We ran DFT (r2SCAN) on Ni₃Sn₄ (space group C2/m) (Ni₃Sn₄-type structure, b < c < a setting, β = 105°, uniaxial tension along [001], all other stress components relaxed) and found that its Ni-Sn bond length (most elongated bond of this type) under a tensile strain of 10% is 3.072 Å, its Ni-Sn bond length (most elongated bond of this type) under a tensile strain of 11.2% is 3.156 Å and its Ni-Sn bond length (most elongated bond of this type) under a tensile strain of 12.5% is 3.475 Å.